Zr2N in P4_2/mnm, C incorporated on the N sublattice (C_{N}), 1 in 8 by GGA-PBEsol → D(E) averaged from about 0.4 eV below to about 0.4 eV above EF 0.527 states/eV per atom